Simulation summary

| formula | system | functional | remark | segregation-induced change in GB specific resistance [fΩ m²] | specific resistance [fΩ m²] | mean electron reflection probability [%] | Landauer G/A [×10¹⁵ S/m²] |
|---|---|---|---|---|---|---|---|
| F impurity at the hcp Ru (11-21)[1-100] symmetric tilt GB | substituting for Ru, 4.77 solute atoms per nm² | PBEsol + Landauer transport | the same calculation in r2SCAN missed its lab check on pure metals' clean boundaries; the solute changed the boundary's structure | 0.367 | 0.765 | 54.5 | 0.7123 |
| C54 TiSi<sub>2</sub> (113) twin boundary with interstitial oxygen | 1.4 solute atoms per nm², with a the shortest axis and c the longest | LAK + Landauer transport | the same calculation in r2SCAN missed its lab check on pure metals' clean boundaries; may not be converged | 0.25 | 1.91 | 53.5 | 0.2808 |